DFT (PBEsol) run on a single Ti adatom on Ru(0001), with a quarter layer of O in hcp hollows (2×2), including any reaction with the surface (remark: the same calculation in r2SCAN+rVV10 missed its lab check; it reacts with the surface, and a lower structure may well be missing) finished: −E_ads, relative to the free atom (positive for stable adsorption) = 7.06 eV
DD-RSH-CAM run on wurtzite gallium nitride, lithium substituting for gallium finished: luminescence band width at room temperature for capture of an electron by the defect with charge -1 = 0.54 eV
DFT (r2SCAN) run on NiSi (nickel monosilicide) in Pnma, freestanding 1.84-nm-thick (010)-oriented thin film, 11 monolayers (remark: not checked against measurements) finished: E − E_bulk per atom at 0 K = 0.164 eV atom⁻¹, surface excess energy based on nominal area at 0 K = 2.02 J m⁻²
HSE06 ΔSCF on r²SCAN+rVV10 geometries run on hydrogen-passivated Si(111) surface with one H per outermost Si atom, C atom (in C5H3F6O2; bonded to 2 C and O) of reacted hexafluoroacetylacetone (enol) (turned into C5H3F6O2 (with H from the slab, on Si)), adsorbed at an areal density of 0.87/nm² (remark: its lab check passed, but had no case like this; other products may be lower) finished: C 1s XPS binding energy referred to the vacuum level of the surface before adsorption and calibrated to a single measured peak = 291.74 eV
hybrid DFT (HSE06) run on low quartz (silica), germanium substituting for silicon next to phosphorus substituting for silicon, charge 0, spin 1/2, about C1 symmetry, nucleus: O with 1 Si at 1.60 Å and 1 Ge at 1.78 Å, 1.78 Å from the atom with the most spin, the higher in isotropic coupling's size of 2 such (remark: this charge is never the stable one) finished: ¹⁷O A-tensor eigenvalue of smallest magnitude = -73.0 MHz, intermediate-magnitude principal value of the ¹⁷O hyperfine tensor = -73.2 MHz, oxygen-17 hyperfine interaction tensor eigenvalue farthest from zero = -90.1 MHz, core-polarization contribution to the ¹⁷O isotropic hyperfine coupling constant = 2.75 MHz
hybrid DFT (HSE06) run on baddeleyite-type hafnium oxide, hafnium vacancy defect, total magnetic moment 1 μB for q = -1 and 0 μB for q = -2, metastable configuration at q = -2 (remark: one charge is never the lowest (negative U)) finished: (-1/-2) level relative to the valence band maximum = 2.44 eV, (-1/-2) level's depth below the conduction band minimum = 3.28 eV
rev-vdW-DF2 run on reaction SiOH* → OH* + Si* on Si-terminated tetragonal MoSi2(112) (remark: not checked against measurements; the surface itself rearranges) finished: energy of reaction with all species adsorbed separately = -0.56 eV
r²SCAN+rVV10 run on monoclinic (P21/c) Hf0.5Zr0.5O2 with uncompensated vacancies on 3.12% of the O sites, stress-free, one quasi-random Hf16Zr16O62 cell finished: average transverse effective charge Z*_T of Hf = 5.28 e, average transverse effective charge Z*_T of Zr = 5.00 e, average transverse effective charge Z*_T of O = -2.65 e
DFT (r2SCAN) run on Bi diffusion in bulk fcc Cu (remark: this method missed its lab check) finished: E(substitutional Bi) − E(most stable Bi state there) = 0.00 eV, energy of the Bi_Cu–v_Cu pair above the most favourable Bi configuration there = 0.55 eV
HSE06//r²SCAN+rVV10 run on (0001) face of beta-Si3N4 bearing, per square nanometer, 6.0 F and 6.0 NH, then modified by adsorption of 1.3 HF per square nanometer, 1.50 nm² surface cell (remark: a rebuilt layer, which a real surface needn't reach) finished: valence band maximum of the slab's upper half relative to vacuum = -7.00 eV, vacuum-referenced CBM projected on the upper half of the slab = -1.00 eV
rev-vdW-DF2 + harmonic transition-state theory run on inward diffusion of H at the Al/Ir-terminated IrAl(110) surface, the most weakly bound atom of an adsorbed layer of 9.8 H atoms/nm² (5 per cell), with the others left on the surface, from its most stable site on the surface to that up to 2.15 Å deep, no tunneling (remark: not checked against measurements; the saddle leads to a state with another adatom moved) finished: lg(k/s⁻¹) at 200 °C = -0.8, lg(k/s⁻¹) at 300 °C = 1.6, lg(k/s⁻¹) at 400 °C = 3.3
LAK ΔSCF on r²SCAN geometries run on low-density amorphous InGaZnO4 (5.24 g/cm³), O atom (neighbours Ga at 1.87 Å (which has 4 O), Zn at 2.08 Å (4 O), Zn at 2.13 Å (4 O), In at 2.19 Å (6 O)), pristine, quenched model 2 (remark: not checked against measurements; a learned potential made the glass) finished: O 1s core-level shift (CLS) from the mean O binding energy in the pristine film = 0.23 eV